First-principles data

formula  symmetry  theory  remark  mixing energy relative to CoPtSe4 and NiPtSe4 in the P1 structure [meV atom⁻¹]
Pt2NiCoSe8  P1  PET-OMat-S (machine-learned potential)  doubtful: it includes the strain energy of another functional's geometry  -4.104